DFT-PBE gives GaAl5Sb5As (space group No. 6) (remark: doubtful: it includes the strain energy of another functional's geometry) a ΔE_mix vs. Pm GaAl5Sb6 and Pm GaAl5As6 of 18.40 meV per atom.